| Crystal | System | Method | Remark | Result |
|---|---|---|---|---|
| non-crystalline HfO2 carrying 6.7 OH per nm² of surface | surface O atom (bonded to H and Hf, and to Hf of the adsorbate; donating an H bond to O; 1.4 Å below the adsorbate-free surface's top heavy atom) beside the adsorbed product of the step O-H* + O-HfCl3* → (O)2HfCl2* + HCl (earlier: HfCl4 binds at O-H and loses Cl as HCl), areal coverage of 0.84 per square nanometer | PBEsol ΔSCF on r2SCAN+rVV10 geometries | its lab check passed, but had no case like this; one small patch, and a learned potential made the glass; the product may have lower forms | binding energy Eb of the oxygen 1s level with respect to the vacuum level of the surface without adsorbates (calibrated to one measured line) 536.19 eV; ΔBE(O 1s) vs. the substrate peak 1.68 eV |
| amorphous multicomponent oxide with In, Ga and Zn cations in a mole ratio of 3:2:1 | O atom (neighbours Ga at 1.82 Å (which has 4 O), Zn at 2.05 Å (4 O), Zn at 2.12 Å (5 O), In at 2.18 Å (5 O); 2.57 Å from the defect) at an O vacancy (charge 0; the missing O was bonded to 2 In and 1 Ga; nearest metals In at 1.7 Å, In at 1.8 Å, Ga at 2.4 Å, In at 3.0 Å and Ga at 3.4 Å), 1 eV smearing, energy calibration from the experimental ZnO peak position | LAK with a full core hole on r2SCAN geometries | not checked against measurements; a learned potential made the glass | oxygen K-edge photoabsorption cross section at peak 1 of 2 1.07 Mb; X-ray absorption cross-section σ at the 2nd of 2 O K-edge peaks 0.36 Mb |